compound  system  method  remark  result
dissociation step SiOC(CF₃)(CHC(CF₃)(O))(a) → hfac(a) + Si(a) at the (111) face of Ir  hfac: hexafluoroacetylacetonate  rev-vdW-DF2  this method missed its lab check  forward activation barrier from the adsorbed reactant 0.66 eV
reaction Ni(CH3CH(CH2)NCHCHNCH(CH3)CH3)(iPr-dad)* → Ni(iPr-dad)* + CH3CH(CH2)NCHCHNCH(CH3)CH3* on Ni-terminated δ-Ni2Si(100) (axes b < a < c)  iPr-dad: 1,4-diisopropyl-1,4-diazabutadiene  rev-vdW-DF2  this method missed its lab check; the barrier may be too low, as DFT didn't follow the whole path  forward activation barrier from the adsorbed reactant 0.34 eV
the reaction SiCl2OH* → SiClOH* + Cl* on Ru/Si-terminated CsCl-type RuSi(110)  -  r2SCAN+rVV10//rev-vdW-DF2  the same calculation in rev-vdW-DF2 missed its lab check  forward activation barrier from the adsorbed reactant 0.71 eV
the reaction Mo(NH3)Br4* → Mo(NH3)Br3* + Br* on Mo/N-terminated β-Mo2N(001)  -  rev-vdW-DF2  this method missed its lab check; further bonds break past the saddle  forward activation barrier from the adsorbed reactant 0.17 eV
CH₃C(CH₃)NH* → CH₃C(CH₃)N* + H* on Mo(321)  -  r2SCAN+rVV10//rev-vdW-DF2  the same calculation in rev-vdW-DF2 missed its lab check  forward activation barrier from the adsorbed reactant 0.88 eV; transition-state level on the energy profile, with the gas-phase reactant as zero -1.72 eV
decomposition of surface-bound Ru(PF₃)₂ to surface-bound Ru(PF₃) and PF₃ on aluminum-terminated RuAl(100)  -  r2SCAN+rVV10//rev-vdW-DF2  the same calculation in rev-vdW-DF2 missed its lab check  forward activation barrier from the adsorbed reactant 2.31 eV
the reaction CH3C(CH)CH3* → CH3C(CH)CH2* + H* on Cu(111)  -  RPBE//rev-vdW-DF2  -  forward activation barrier from the adsorbed reactant 1.36 eV
CH₃CH(CH₃)OH* → CH₃C(CH₃)OH* + H* on Ni(111)  -  rev-vdW-DF2  this method missed its lab check  forward activation barrier from the adsorbed reactant 0.91 eV; transition-state level on the energy profile, with the gas-phase reactant as zero 0.19 eV